Crystal, Space group, Functional, Result
trigonal PbZnCoF6, No. 163, r2SCAN+U, "electrons per atom (filled shells, Co 3d) 7.1; band centre from the valence band top (filled shells, Co 3d) -2.20 eV; electrons per atom (filled shells, F 2p) 5.7; band centre from the valence band top (filled shells, F 2p) -3.98 eV"
BaPtIn4, Pmma, r2SCAN, "electrons per atom (filled shells, Ba 5p) 5.9; band centre from the Fermi level (filled shells, Ba 5p) -14.19 eV; electrons per atom (filled shells, Pt 5d) 9.0; band centre from the Fermi level (filled shells, Pt 5d) -3.74 eV; electrons per atom (filled shells, In 5s) 1.2; band centre from the Fermi level (filled shells, In 5s) -5.53 eV"
orthorhombic TiRhPtCu, No. 47, r2SCAN, "electrons per atom (filled shells, Ti 3d) 2.8; band centre from the Fermi level (filled shells, Ti 3d) -3.30 eV; electrons per atom (filled shells, Rh 4d) 8.4; band centre from the Fermi level (filled shells, Rh 4d) -3.17 eV; electrons per atom (filled shells, Pt 5d) 9.0; band centre from the Fermi level (filled shells, Pt 5d) -4.31 eV"
orthorhombic V2Zn, No. 69, r2SCAN, "electrons per atom (filled shells, V 3d) 4.1; band centre from the Fermi level (filled shells, V 3d) -1.56 eV; electrons per atom (filled shells, Zn 3d) 9.9; band centre from the Fermi level (filled shells, Zn 3d) -7.49 eV"
Ca5Zn4In, P4/mmm, r2SCAN, "electrons per atom (filled shells, Zn 3d) 10; band centre from the Fermi level (filled shells, Zn 3d) -7.16 eV; electrons per atom (filled shells, In 5s) 1.6; band centre from the Fermi level (filled shells, In 5s) -5.18 eV; electrons per atom (filled shells, In 5p) 3.0; band centre from the Fermi level (filled shells, In 5p) -1.49 eV"
orthorhombic Zr3Au4Zn4, No. 71, r2SCAN, "electrons per atom (filled shells, Zr 4d) 3.3; band centre from the Fermi level (filled shells, Zr 4d) -2.18 eV; electrons per atom (filled shells, Au 5d) 9.6; band centre from the Fermi level (filled shells, Au 5d) -5.21 eV; electrons per atom (filled shells, Zn 3d) 10; band centre from the Fermi level (filled shells, Zn 3d) -7.54 eV"
monoclinic Cu3S2Cl2, No. 10, r2SCAN, "electrons per atom (filled shells, Cu 3d) 9.7; band centre from the Fermi level (filled shells, Cu 3d) -1.92 eV; electrons per atom (filled shells, S 3p) 4.5; band centre from the Fermi level (filled shells, S 3p) -4.76 eV; electrons per atom (filled shells, Cl 3p) 5.6; band centre from the Fermi level (filled shells, Cl 3p) -4.21 eV"
triclinic C8H15ClFNO4, No. 2, r2SCAN+rVV10, "electrons per atom (filled shells, C 2p) 2.6; band centre from the valence band top (filled shells, C 2p) -4.51 eV; electrons per atom (filled shells, H 1s) 0.7; band centre from the valence band top (filled shells, H 1s) -4.81 eV; electrons per atom (filled shells, O 2p) 4.4; band centre from the valence band top (filled shells, O 2p) -3.14 eV"
La3O2F5, Pnma, r2SCAN, "electrons per atom (filled shells, La 5d) 1.0; band centre from the valence band top (filled shells, La 5d) -2.52 eV; electrons per atom (filled shells, La 4f) 0.2; band centre from the valence band top (filled shells, La 4f) -1.63 eV; electrons per atom (filled shells, O 2p) 4.7; band centre from the valence band top (filled shells, O 2p) -0.74 eV"
orthorhombic Rh2Zn5Ga, No. 55, r2SCAN, "electrons per atom (filled shells, Rh 4d) 8.7; band centre from the Fermi level (filled shells, Rh 4d) -2.71 eV; electrons per atom (filled shells, Zn 3d) 10; band centre from the Fermi level (filled shells, Zn 3d) -7.83 eV; electrons per atom (filled shells, Ga 4s) 1.3; band centre from the Fermi level (filled shells, Ga 4s) -7.63 eV"
hexagonal Y4CuC2S, No. 187, r2SCAN, "electrons per atom (filled shells, Y 4d) 1.9; electrons per atom (filled shells, Cu 3d) 9.8; band centre from the Fermi level (filled shells, Cu 3d) -3.23 eV; electrons per atom (filled shells, C 2p) 3.4; band centre from the Fermi level (filled shells, C 2p) -1.70 eV; electrons per atom (filled shells, S 3p) 4.7"
tetragonal Zn8In, No. 139, r2SCAN, "electrons per atom (filled shells, Zn 3d) 10; band centre from the Fermi level (filled shells, Zn 3d) -7.82 eV; electrons per atom (filled shells, In 5s) 1.6; band centre from the Fermi level (filled shells, In 5s) -6.07 eV; electrons per atom (filled shells, In 5p) 3.4; band centre from the Fermi level (filled shells, In 5p) -4.03 eV"
tetragonal YCu8Al4, No. 139, r2SCAN, "electrons per atom (filled shells, Y 4d) 2.3; band centre from the Fermi level (filled shells, Y 4d) -2.47 eV; electrons per atom (filled shells, Cu 3d) 9.7; band centre from the Fermi level (filled shells, Cu 3d) -3.36 eV; electrons per atom (filled shells, Al 3p) 2.8; band centre from the Fermi level (filled shells, Al 3p) -3.74 eV"
Ag3Zn4, Immm, r2SCAN, "electrons per atom (filled shells, Ag 4d) 9.9; band centre from the Fermi level (filled shells, Ag 4d) -5.49 eV; electrons per atom (filled shells, Zn 3d) 10; band centre from the Fermi level (filled shells, Zn 3d) -7.91 eV"
monoclinic NbO2, No. 12, r2SCAN, "electrons per atom (filled shells, Nb 4d) 2.9; band centre from the Fermi level (filled shells, Nb 4d) -5.27 eV; electrons per atom (filled shells, O 2p) 4.8; band centre from the Fermi level (filled shells, O 2p) -5.96 eV"
orthorhombic C6H9NO4, No. 19, r2SCAN+rVV10, "electrons per atom (filled shells, N 2p) 3.6; band centre from the valence band top (filled shells, N 2p) -4.93 eV"
monoclinic Pb6LaO7Cl, No. 12, r2SCAN+rVV10, "electrons per atom (filled shells, Pb 6s) 1.7; band centre from the valence band top (filled shells, Pb 6s) -5.84 eV; electrons per atom (filled shells, Pb 6p) 1.2; band centre from the valence band top (filled shells, Pb 6p) -2.54 eV; electrons per atom (filled shells, La 5d) 1.0; band centre from the valence band top (filled shells, La 5d) -2.75 eV"
orthorhombic BaAg2TeSe4, No. 23, r2SCAN+rVV10, "electrons per atom (filled shells, Ag 4d) 9.8; band centre from the Fermi level (filled shells, Ag 4d) -4.48 eV; electrons per atom (filled shells, Ba 5p) 6.0; band centre from the Fermi level (filled shells, Ba 5p) -13.77 eV; electrons per atom (filled shells, Te 5s) 2.0; band centre from the Fermi level (filled shells, Te 5s) -12.54 eV"
trigonal Mg2Al2Se5, No. 164, r2SCAN+rVV10, "electrons per atom (filled shells, Al 3p) 1.6; electrons per atom (filled shells, Se 4p) 4.9; band centre from the valence band top (filled shells, Se 4p) -2.64 eV"
tetragonal CuMnFeS4, No. 91, r2SCAN, "electrons per atom (filled shells, S 3p) 4.8; band centre from the Fermi level (filled shells, S 3p) -3.77 eV"
orthorhombic TiMoGe, No. 59, r2SCAN, "electrons per atom (filled shells, Ge 4p) 3.0; band centre from the Fermi level (filled shells, Ge 4p) -3.55 eV"
Ru2TaSn, I4/mmm, r2SCAN, "electrons per atom (filled shells, Ru 4d) 7.5; band centre from the Fermi level (filled shells, Ru 4d) -2.92 eV; electrons per atom (filled shells, Ta 5d) 3.7; band centre from the Fermi level (filled shells, Ta 5d) -3.56 eV; electrons per atom (filled shells, Sn 5s) 1.2; band centre from the Fermi level (filled shells, Sn 5s) -9.31 eV"
rhombohedral Zn3GaRhO6, No. 160, r2SCAN, "electrons per atom (filled shells, Rh 4d) 7.3; band centre from the valence band top (filled shells, Rh 4d) -2.16 eV; electrons per atom (filled shells, O 2p) 5.1; band centre from the valence band top (filled shells, O 2p) -4.49 eV"
triclinic C15H16O5, No. 2, r2SCAN+rVV10, "electrons per atom (filled shells, C 2p) 2.7; band centre from the valence band top (filled shells, C 2p) -4.86 eV; electrons per atom (filled shells, H 1s) 0.7; band centre from the valence band top (filled shells, H 1s) -4.81 eV; electrons per atom (filled shells, O 2p) 4.4; band centre from the valence band top (filled shells, O 2p) -4.09 eV"